Computed values

At the r²SCAN-D4//ωB97X-D3(BJ) level, dissociative electron attachment to gas-phase WO2(OH) producing WO2⁻ and OH (remark: not checked against measurements) shows a thermochemical threshold energy at 0 K of 3.25 eV. According to a collision-limit estimate on ωB97M-V//PBE0-D3(BJ), the gas-phase reaction Ti(OMe)4(NHMe2) → Ti(OMe)4 + HNMe2 (remark: not checked against measurements) has a log10 of an upper bound on the high-pressure rate constant in s⁻¹ (200 °C) of 12.3. According to ωB97X-D3(BJ), gaseous InMe(NMe2)2⁻ (doublet, anion of: bis(dimethylamido)(methyl)indium) has a Hirshfeld charge on the In atom of 0.23 e, a Hirshfeld charge on the methyl ligand of -0.32 e, a Hirshfeld charge on each dimethylamido ligand of -0.46 e, a Hirshfeld spin population on the In atom of 0.66, a Hirshfeld spin population on the methyl ligand of 0.11 and a Hirshfeld spin population on each dimethylamido ligand of 0.12. At the r2SCAN level, the Ga-O pair (Ga(Si)–O(C)) in 4H-SiC (P63mc) (4H host, C1-symmetric defect of net charge -1) (remark: the structure may be metastable in r2SCAN) shows a mean distance from O to 2 Si neighbours (for the defect's O) of 1.682 Å and a net spin moment of 0 μB. According to LC-ωPBE-D3(BJ)/SMD//B3LYP-D4, the wet-etch step in which aqueous F⁻ breaks the Si-Cl bond of SiH(SiH3)2-Cl (a model cluster for silicon previously etched with a halogen) (plus 3 explicit H2O, etchant conc. 1 M, proceeding associatively) (remark: this method missed its lab check; the change with temperature is unreliable; rough, as its top isn't a saddle) has a log10 of the Eyring rate per bond in s⁻¹ (80 °C, 1 mol/L of etchant) of 6.0. At the rev-vdW-DF2//r²SCAN+rVV10 level, the reaction Ru(tmm)(CO)3 → Ru(tmm)(CO)2* + CO* (Ru(tmm)(CO)3 = tricarbonyl(trimethylenemethane)ruthenium) at a full inhibitor layer of benzotriazole (bound by benzotriazole → C6H5N3*; 1.9 per nm²) on clean Ru(0001) (1.57 nm² surface unit cell) (remark: not checked against measurements; the inhibitors move aside, over an unknown barrier) shows a reaction energy (from the separated reactants to the adsorbed products) of -2.13 eV. At the PBEsol ΔSCF on r²SCAN+rVV10 geometries level, a Zr atom (bonded to 3 N and 5 C, and to N of the surface) of intact adsorbed ZrCp(NMe2)3 on clean TiN(100) (adsorbed at a surface density of 0.86 × 10¹⁴ per cm²) (remark: its lab check passed, but had no case like this; its calibration, in a metal, may not carry over; less sure for a transition metal in a compound) shows a core-level Zr 3d5/2 binding energy (from the Fermi level, calibrated to one measured line) of 180.67 eV. According to harmonic transition-state theory on RPBE//rev-vdW-DF2, the dissociation of adsorbed CH3CCH into adsorbed CH3CC and H on Mo(110) has a log10 of the forward rate constant in s⁻¹ (200 °C) of 3.1, a log10 of the forward rate constant in s⁻¹ (300 °C) of 4.9, a log10 of the forward rate constant in s⁻¹ (400 °C) of 6.2, a log10 of the backward rate constant in s⁻¹ (300 °C, per site at unit coverages) of 3.7 and a log10 of the reaction probability per collision from the gas (300 °C) of 0.0.